Crystal	Space group	Theory	Formation energy from the elements [eV per atom]
Ga4NP2As	#8	PET-OMAD-S (machine-learned potential)	-0.30
ordered Sn0.5GeSi0.5C	#1	PBEsol	0.51
Ti2MoAu	P4/mmm	r2SCAN+SOC	-0.40
HfAu5Zn4	#123	PBEsol	-0.30